DFT results

| Compound | Symmetry | Case | Functional | Remark | Result |
|---|---|---|---|---|---|
| Cd3SeTe2 | P3m1 | +2% strain along the [0001] axis, no transverse cell relaxation | DFT-PBEsol | doubtful: the gap is so narrow that the bands may be crossed or inverted | calculated smallest direct gap 0.109 eV |
| CuCr2S4 | Fd-3m | - | SevenNet-0 (machine-learned potential) | - | formation energy -0.67 eV per atom |
| Cd6S3Se2Te | Cm | uniaxial strain ε = -0.5% along [100] | DFT (LDA) | - | volume 26.5 Å³ per atom |
| ScInSe2Te | - | sheet | HSEsol | - | calculated smallest direct gap 1.629 eV |